Compound  Space group  Case  Functional  Remark  Result
WFe2Ni  I-4m2  -  SevenNet-l3i5 (machine-learned potential)  -  average volume per atom 12.1 Å^3/atom
CdHgMg4S4Se2  Pm  -  DFT-PBEsol  -  longitudinal wave velocity of the polycrystalline aggregate 4.388 km/s; polycrystalline transverse sound velocity 2.010 km/s; Debye temperature from elastic wave velocities 232.2 K
MnCN2  R-3m  O substituting for N, 1 in 16  DFT-r2SCAN  -  substitution energy E_sub 0.19 eV
Ruddlesden-Popper Ba2ZrO4  I4/mmm  As substituting for O (next to 2 Zr), 1 in 20  HSEsol  doubtful: the cells may be in different spin or electronic states, so their differences needn't come from the stated change  calculated widest DOS gap near the Fermi level EF 1.652 eV; calculated gap between the highest occupied and lowest unoccupied levels 1.375 eV
RbNa2NiO2  I4/mmm  -  r2SCAN+rVV10  -  maximum spin magnetic moment on a single atom 0.783 Bohr magnetons
V2WSi6  C222  -  DFT-HSE06  -  near-Fermi-level density of states (DOS, window half-width ≈ 0.2 eV) 0.262 states/eV per atom
Cd4ZnSe2Te3  Imm2  -  DFT-HSE06  -  calculated widest DOS gap near the Fermi level EF 1.383 eV; calculated gap between the highest occupied and lowest unoccupied levels 1.383 eV
Mg2CdZnS4  P3m1  -  DFT-HSE06  -  calculated widest DOS gap near the Fermi level EF 2.807 eV; calculated gap between the highest occupied and lowest unoccupied levels 2.807 eV
In3Ga5P7As  Pmm2  -  B3PW91  -  calculated widest DOS gap near the Fermi level EF 1.945 eV; calculated gap between the highest occupied and lowest unoccupied levels 1.945 eV
Ta2FeB2  P4/mbm  C at the B position, 1 of 12 replaced  DFT-PBEsol  -  near-Fermi-level density of states (DOS, window half-width ≈ 0.4 eV) 0.436 states/eV per atom; spin polarization near the Fermi level 33.11 %; net spin magnetization integrated over the cell 10.46 Bohr magnetons; maximum spin magnetic moment on a single atom 1.688 Bohr magnetons
Mg2Y3Al  P-3m1  Cd substituting for Mg, 1 in 12  DFT-PBEsol  -  near-Fermi-level density of states (DOS, window half-width ≈ 0.4 eV) 0.865 states/eV per atom
Sn2Ge6Se7Te  Cm  In at the Ge position (site 1 of 5), 1 of 12 replaced  DFT (LDA)  doubtful: it includes the strain energy of another functional's geometry  substitution energy E_sub -0.09 eV
MoInO4  C2/c  -  DFT-PBEsol  -  average volume per atom 11.6 Å^3/atom
ScPtIn2  I4/mmm  -  DFT-HSE06  doubtful: it includes the strain energy of another functional's geometry  E_f -0.72 eV atom⁻¹
Ba3MgO  Pm-3m  -  DFT-HSE06  -  near-Fermi-level density of states (DOS, window half-width ≈ 0.4 eV) 0.760 states/eV per atom
BaSe3  Cmcm  (001) surface plane, 8.8 Å thick  DFT-HSE06  -  ionization energy 4.85 eV
LaY3Bi2AsTe  C2/m  -  MACE-MPA-0 (machine-learned potential)  -  average volume per atom 30.6 Å^3/atom
CaRu2O6  P-31m  (11-20) surface plane, 10.4 Å thick  SCAN+rVV10  -  ionization energy 5.43 eV
L12 FePt3  -  Rh at the Fe position, 1 of 8 replaced  r2SCAN+rVV10  not the ground state; doubtful  near-Fermi-level density of states (DOS, window half-width ≈ 0.4 eV) 0.823 states/eV per atom; spin polarization near the Fermi level -19.11 %; net spin magnetization integrated over the cell 32.1 Bohr magnetons; maximum spin magnetic moment on a single atom 3.601 Bohr magnetons
Zr3MoRu2Si3  Amm2  -  DFT-PBEsol  -  near-Fermi-level density of states (DOS, window half-width ≈ 0.2 eV) 0.355 states/eV per atom
Zr2BTe  P63/mmc  neutral Te vacancy, simulation box of 32 atoms  DFT-PBEsol  -  near-Fermi-level density of states (DOS, window half-width ≈ 0.4 eV) 0.519 states/eV per atom
PdNb2S6  C2/m  Te at the S position (site 2 of 3), 1 of 18 replaced  rVV10  -  near-Fermi-level density of states (DOS, window half-width ≈ 0.4 eV) 0.196 states/eV per atom
Ni2AuInSb  P3m1  neutral Au vacancy, 45-atom cell, from the pure elements  DFT-r2SCAN  -  formation enthalpy 0.70 eV
Mn2AlO6  -  (10-10) film, about 8 Å thick (on the ordered crystal's own axes), with Zn for the outermost Mn  DFT-PBEsol  -  WF 6.21 eV